DFT results

2D In2S3 monolayer of the α-In2Se3 structure type, at -1% biaxial strain, uniform polarization reversal at fixed lattice, starting with the fourfold metal below and sixfold above, s is the path length over all atoms | r2SCAN+rVV10 (remark: not checked against measurements) | energy relative to the start at s = 5.61 Å: 0 meV per 5-atom cell